Task: estimate the r2SCAN+rVV10 result for the band of the Si-O stretch of OH bonded to Si (mixed with the motion of the slab's own bonds; one mode per cell) at the reacting site after the step O-H* + O-Hf(NEtMe)3* → (O)2Hf(NEtMe)2* + HNEtMe (earlier: Hf(NEtMe)4 binds at O-H and loses NEtMe as HNEtMe) on amorphous SiO2 with 4.1 OH per nm² (1.5 nm² cell) (remark: one small patch, and a learned potential made the glass; the product may have lower forms; less sure, as it couples to atoms that were held).
Answer: share of the named motion in the band 73 %